Computed values

r2SCAN meta-GGA run on CsGaBr4 (Pnma), (100) surface, 6.1 Å film finished: surface energy = 0.06 J/m²
MS-B86bl run on Cu3Sn (Pm-3m), (311) surface, 10.3 Å film (remark: doubtful: it includes the strain energy of another functional's geometry) finished: surface energy = 1.04 J/m²
PET-OMat-S (machine-learned potential) run on HfIrAl₂ (#63), (010) face, film thickness 14.3 Å finished: surface energy = 1.59 J/m²
BEEF-vdW run on Co₂PtNi₈ (#12), (001) face, film thickness 16.1 Å (remark: doubtful: it includes the strain energy of another functional's geometry) finished: surface energy = 2.43 J/m²